r2SCAN+rVV10 run on Ag2LaSi2 (Fmmm, No. 69) finished: density of states within about 0.4 eV of the Fermi energy = 0.253 states/eV per atom
r2SCAN meta-GGA run on Mg3Pd6Ti2Zr (Immm, No. 71) finished: density of states within about 0.4 eV of the Fermi energy = 0.724 states/eV per atom, ω_max(Γ) of the simulation cell = 298.1 cm-1, alloy formation enthalpy from the Fm-3m parent compounds MgZrPd2 and MgTiPd2 = 3.786 meV/atom
AM05 run on TaGe2 (tantalum digermanide) (I4/mcm, No. 140) finished: density of states within about 0.4 eV of the Fermi energy = 0.577 states/eV per atom
vdW-DF2 run on AgAu5In (Cm, No. 8) finished: density of states within about 0.4 eV of the Fermi energy = 0.321 states/eV per atom
rVV10 run on Ge3BiGaTe6 (R3m) finished: density of states within about 0.4 eV of the Fermi energy = 0.359 states/eV per atom
HSE12 run on OZnZr3 (Pm-3m, No. 221) finished: density of states within about 0.4 eV of the Fermi energy = 0.692 states/eV per atom, ω_max(Γ) of the simulation cell = 502.0 cm-1
HSE06 hybrid DFT run on Ta4NiIr7 (C2/m) finished: density of states within about 0.4 eV of the Fermi energy = 0.374 states/eV per atom, alloy formation enthalpy from the Cmmm parent compounds TaIr2 and TaNi2 = -10.16 meV/atom
MS2 run on CGe5 (P21, No. 4), ε_[010] = +3%, uniaxial finished: density of states within about 0.4 eV of the Fermi energy = 0.217 states/eV per atom
r2SCAN meta-GGA run on Li2CuNi5 (I4/mmm) finished: density of states within about 0.4 eV of the Fermi energy = 0.806 states/eV per atom, near-EF spin polarization = -59.50 %, ω_max(Γ) of the simulation cell = 481.1 cm-1, largest local magnetic moment (spin contribution) = 0.569 μB, alloy formation enthalpy from the Pm-3m parent compounds LiCu3 and LiNi3 = 22.91 meV/atom
DFT-LDA run on Y2ZrTaAs2 (Immm) finished: density of states within about 0.4 eV of the Fermi energy = 0.718 states/eV per atom, alloy formation enthalpy from the I4/mmm parent compounds YZrAs and YTaAs = 15.05 meV/atom
DFT-LDA run on C3Si4Sn3 (Cm, No. 8) finished: density of states within about 0.4 eV of the Fermi energy = 0.169 states/eV per atom
HISS run on Cd2Cu (Fm-3m, No. 225) finished: density of states within about 0.4 eV of the Fermi energy = 0.324 states/eV per atom
rev-vdW-DF2 run on Nb2S7SeTa2 (P3m1, No. 156) finished: density of states within about 0.4 eV of the Fermi energy = 0.501 states/eV per atom
r2SCAN meta-GGA run on AgNiSi6Sr2 (Amm2, No. 38) finished: density of states within about 0.4 eV of the Fermi energy = 0.298 states/eV per atom, ω_max(Γ) of the simulation cell = 373.3 cm-1, alloy formation enthalpy from the I4mm parent compounds SrAgSi3 and SrNiSi3 = -12.03 meV/atom
DFT (PBEsol) run on Mn4Rh4BiSb3 (P-43m) finished: density of states within about 0.4 eV of the Fermi energy = 0.647 states/eV per atom, near-EF spin polarization = 15.81 %, VRH shear modulus G = 32.40 GPa, Young's modulus E in the Hill approximation = 89.50 GPa, ω_max(Γ) of the simulation cell = 224.9 cm-1, largest local magnetic moment (spin contribution) = 3.557 μB
DFT (PBEsol) run on GeSbZr (P4/nmm, No. 129) finished: density of states within about 0.4 eV of the Fermi energy = 0.343 states/eV per atom, ω_max(Γ) of the simulation cell = 219.9 cm-1